Simulation summary

According to scalar-relativistic LDA, an isolated pair of neutral Sn and Pt atoms (lowest electronic state found, head-on collision, by centre-of-mass energy) (remark: not checked against measurements; lacks spin-orbit coupling, which matters here) has a distance of closest approach (at 1 eV) of 1.822 Å, a distance of closest approach (at 3 eV) of 1.775 Å, a distance of closest approach (at 10 eV) of 1.665 Å, a distance of closest approach (at 30 eV) of 1.496 Å, a distance of closest approach (at 100 eV) of 1.251 Å and a distance of closest approach (at 300 eV) of 1.005 Å. At the scalar-relativistic LDA level, an isolated pair of neutral B and F atoms (lowest electronic state found, head-on collision, by centre-of-mass energy) (remark: not checked against measurements) shows a distance of closest approach (at 1000 eV) of 0.2098 Å and a distance of closest approach (at 3000 eV) of 0.1129 Å. At the scalar-relativistic Hartree-Fock level, an isolated Pt⁰–Bi⁰ atom pair (lowest electronic state found, head-on collision, by centre-of-mass energy) (remark: not checked against measurements) shows a distance of closest approach (at 300 eV) of 1.068 Å, a distance of closest approach (at 1000 eV) of 0.808 Å and a distance of closest approach (at 3000 eV) of 0.605 Å. At the scalar-relativistic LDA level, an isolated Ne⁰–Ti⁰ atom pair (lowest electronic state found, head-on collision, by centre-of-mass energy) (remark: not checked against measurements) shows a distance of closest approach (at 1000 eV) of 0.3963 Å and a distance of closest approach (at 3000 eV) of 0.2437 Å.